DFT results

substitutional B at the Nb site 0.7 Å below the Si-terminated NbSi2(10-12) surface, B relaxes off the site; BEEF-vdW on rescaled rev-vdW-DF2 geometries (remark: the same calculation in rev-vdW-DF2 missed its lab check on pure metals; metastable, as the impurity lies over 1 eV lower away from the site); substitution energy E_sub with BH3 gas minus 3/2 H2 as the B reservoir and solid Nb as the Nb reservoir 2.32 eV
one W atom filling a single Ni vacancy 4.2 Å beneath the Al/Ni-terminated (110) facet of NiAl; rev-vdW-DF2 (remark: this method missed its lab check on pure metals); E_sub (W from W(s), Ni to FM Ni(s)) 2.43 eV
Co/Si-terminated CoSi2(110) slab with Al substituted for one of its top-layer Si atoms; rev-vdW-DF2 (remark: this method missed its lab check on pure metals); E_f(Al_Si) with respect to solid Al and Si -0.03 eV; energy change on moving the impurity to this site from an equivalent site 3.8 Å below the surface -0.06 eV
oxygen substituted for one titanium atom lying 1.3 Å beneath the aluminum-terminated (110) surface of gamma TiAl, indices of the four-atom cell, O relaxes off the site; RPBE on rescaled rev-vdW-DF2 geometries (remark: the same calculation in rev-vdW-DF2 missed its lab check on pure metals); O_Ti defect formation energy with chemical potentials from gas-phase H2O minus H2 for O and the elemental solid for Ti -0.04 eV; energy change on moving the impurity to this site from an equivalent site 4.2 Å below the surface -0.64 eV
substitutional Mg at the Ni site 0.5 Å below the Ni/Si-terminated NiSi(111) surface, axes b < a < c; rev-vdW-DF2 (remark: this method missed its lab check on pure metals; a host atom moved far off its site); E_sub (Mg from Mg(s), Ni to FM Ni(s)) 0.26 eV; energy change on moving the impurity to this site from an equivalent site 4.0 Å below the surface -2.18 eV
magnesium replacing one host atom in the outermost plane of the niobium (110) surface; RPBE on rescaled rev-vdW-DF2 geometries (remark: the same calculation in rev-vdW-DF2 missed its lab check on pure metals); E_f(Mg_Nb) with respect to solid Mg and Nb -0.15 eV; energy change on moving the impurity to this site from an equivalent site 4.6 Å below the surface -0.93 eV
substitutional Zn at the Ru site 4.3 Å below the Al-terminated RuAl(100) surface; RPBE on rescaled rev-vdW-DF2 geometries (remark: the same calculation in rev-vdW-DF2 missed its lab check on pure metals); E_f(Zn_Ru) with respect to solid Zn and Ru 0.43 eV
substitutional N at the Zr site 4.6 Å below the Si-terminated ZrSi2(021) surface, axes c < a < b, N relaxes off the site; rev-vdW-DF2 (remark: this method missed its lab check on pure metals); substitution energy E_sub with NH3 gas minus 3/2 H2 as the N reservoir and solid Zr as the Zr reservoir 4.42 eV
boron replacing one host atom in the outermost plane of the molybdenum (110) surface; r2SCAN+rVV10 on rescaled rev-vdW-DF2 geometries (remark: the same calculation in rev-vdW-DF2 missed its lab check on pure metals); substitution energy E_sub with BH3 gas minus 3/2 H2 as the B reservoir and solid Mo as the Mo reservoir -0.43 eV; energy change on moving the impurity to this site from an equivalent site 4.4 Å below the surface -1.47 eV
substitutional Al at a top-layer Si site of the Si-terminated tetragonal MoSi2(112) surface; RPBE on rescaled rev-vdW-DF2 geometries (remark: the same calculation in rev-vdW-DF2 missed its lab check on pure metals); E_f(Al_Si) with respect to solid Al and Si -0.24 eV; energy change on moving the impurity to this site from an equivalent site 4.4 Å below the surface -0.42 eV
one germanium atom incorporated on the tungsten sublattice of tetragonal WSi2 at 3.1 Å below the silicon-terminated (112) face; r2SCAN+rVV10 on rescaled rev-vdW-DF2 geometries (remark: the same calculation in rev-vdW-DF2 missed its lab check on pure metals; metastable, as a structure with a displaced host atom lies lower); E_f(Ge_W) with respect to solid Ge and W 3.84 eV; energy change on moving the impurity to this site from an equivalent site 5.1 Å below the surface -0.67 eV
O substituting for one Ru atom at a depth of 2.2 Å in Ru/Si-terminated RuSi(110) (CsCl structure), O relaxes off the site; BEEF-vdW on rescaled rev-vdW-DF2 geometries (remark: the same calculation in rev-vdW-DF2 missed its lab check on pure metals; metastable, as the impurity lies over 1 eV lower away from the site); O_Ru defect formation energy with chemical potentials from gas-phase H2O minus H2 for O and the elemental solid for Ru 3.53 eV; energy change on moving the impurity to this site from an equivalent site 4.2 Å below the surface -0.37 eV
single molybdenum atom substituted into the platinum lattice 2.3 Å beneath the (111) face; rev-vdW-DF2 (remark: this method missed its lab check on pure metals); E_f(Mo_Pt) with respect to solid Mo and Pt -1.97 eV; energy change on moving the impurity to this site from an equivalent site 4.6 Å below the surface -0.14 eV
substitutional Zr at the Al site 4.9 Å below the Al/Sc-terminated Al3Sc(111) surface; BEEF-vdW on rescaled rev-vdW-DF2 geometries (remark: the same calculation in rev-vdW-DF2 missed its lab check on pure metals); E_f(Zr_Al) with respect to solid Zr and Al 1.12 eV
C replacing one Ni atom at a depth of 4.4 Å in Ni-terminated δ-Ni2Si(100), axes b < a < c, C relaxes off the site; rev-vdW-DF2 (remark: this method missed its lab check on pure metals; the clean slab may be magnetic); E_sub (C vs. CH4(g) − 2 H2(g), Ni vs. FM solid Ni) 4.66 eV
B in place of one N atom in the top plane of the N-terminated ε-TaN(10-11) surface; BEEF-vdW on rescaled rev-vdW-DF2 geometries (remark: the same calculation in rev-vdW-DF2 missed its lab check on pure metals); substitution energy (B taken from gaseous BH3 minus 3/2 H2, N returned to gaseous NH3 minus 3/2 H2) 1.76 eV; energy change on moving the impurity to this site from an equivalent site 4.8 Å below the surface 0.94 eV